Calculated properties

| crystal | case | functional | remark | molecular adsorption energy, E(surface + molecule) − E(surface) − E(molecule) [eV] |
|---|---|---|---|---|
| bare Ru(0001) | (2,4-dimethylpentadienyl)(ethylcyclopentadienyl)ruthenium adsorbed on a full inhibitor layer of acetylacetone (enol) (bound by Hacac → C5H7O2* + ½ H2; 2.5 per nm²), 1.57 nm² cell | rev-vdW-DF2//r2SCAN+rVV10 | not checked against measurements | -0.86 |
| W (110), bare | dicarbonyl(methylcyclopentadienyl)(nitrosyl)molybdenum adsorbed on a full inhibitor layer of (dimethylamino)trimethylsilane (bound by SiMe3(NMe2) → SiC5H14N* + ½ H2; 2.0 per nm²), lateral cell area: 1.48 nm² | r2SCAN+rVV10 | not checked against measurements | -0.58 |
| Mo (110), bare | bis(ethylcyclopentadienyl)ruthenium adsorbed on a full inhibitor layer of pyridine (bound by pyridine → C5H4N* + ½ H2; 4.6 per nm²), lateral cell area: 1.54 nm² | optB88-vdW//r2SCAN+rVV10 | not checked against measurements | -0.93 |
| amorphous HfO2 with 6.7 OH per nm² | HfCl4 adsorbed on a full inhibitor layer of hexanethiol (bound by HexSH + OH* → C6H13S* + H2O; 4.2 per nm²), less one molecule per cell,, 1.19 nm² cell | optB88-vdW//r2SCAN+rVV10 | not checked against measurements; includes a rearrangement of the surface; one patch of a glass that a learned potential made | -1.81 |
| a-Al<sub>2</sub>O<sub>3</sub> (7.2 OH/nm²) | Mo(CO)6 adsorbed on a full inhibitor layer of (dimethylamino)dimethyl(octyl)silane (bound by SiMe2(nOct)(NMe2) + H* → SiC10H23* + C2H7N; 2.7 per nm²), less one molecule per cell,, lateral cell area: 1.11 nm² | ωB97M-V//r2SCAN+rVV10 | not checked against measurements; one patch of a glass that a learned potential made; the slab has a lower form | -0.61 |
| methylated amorphous SiO2 (a model of SiOCH), with 2.8 Si-CH3 and 1.4 OH per nm² | (1-ethyl-1,4-cyclohexadiene)(ethylbenzene)ruthenium adsorbed on a full inhibitor layer of acetic acid (bound by AcOH + OH* → C2H3O2* + H2O; 0.7 per nm²), 1.45 nm² cell | r2SCAN+rVV10 | not checked against measurements; crowded by its periodic images; one patch of a glass that a learned potential made; the slab may have a lower form | -0.79 |
| a-Si<sub>3</sub>N<sub>4</sub> with an areal density of 4.3 per nm² for NH<sub>2</sub> and 4.3 per nm² for NH | (cyclopentadienyl)trimethoxohafnium adsorbed, lateral cell area: 1.16 nm² | ωB97M-V//r2SCAN+rVV10 | not checked against measurements; one patch of a glass that a learned potential made; the slab has a lower form | -1.46 |
| Cu (111), bare | tricarbonyl(trimethylenemethane)ruthenium adsorbed on a full inhibitor layer of 1,3-dimethylimidazol-2-ylidene (bound by IMe → C5H7N2* + ½ H2; 3.4 per nm²), less one molecule per cell,, lateral cell area: 1.48 nm² | optB88-vdW//r2SCAN+rVV10 | not checked against measurements | -0.68 |
| bare Co(0001) | tricarbonyl(trimethylenemethane)ruthenium adsorbed on a full inhibitor layer of butanethiol (bound by BuSH → C4H9S* + ½ H2; 6.1 per nm²), less one molecule per cell,, 1.47 nm² cell | optB88-vdW//r2SCAN+rVV10 | not checked against measurements | -0.50 |